First-principles data

HISS gives the (101) surface of Nb4MoGe3 in I4/mcm (9.0 Å film) (remark: doubtful: it includes the strain energy of another functional's geometry) a surface energy of 2.11 J/m².
vdW-DF-cx gives O_S (next to 1 Ag, 2 Sc and 1 Zr) in ScAgZrS₄ in Imma (1 in 16) a calculated widest gap near the Fermi level of 0.518 eV and a calculated gap between filled and empty levels of 0.518 eV.
DFT-HSE06 predicts that the (001) surface of Ir5Al6 in Immm (6.3 Å film) has a calculated band gap of 0.00 eV.
DFT-PBEsol gives Ru_Cu in triclinic CuWO₄ in P1̄ (1 in 4) (remark: not the ground state) a lattice constant a of 4.595 Å, a lattice constant b of 4.938 Å, a lattice constant c of 5.682 Å, a mean distance from the doped site to its 4 nearest neighbours of 1.975 Å and a change in volume per atom of -2.833 %.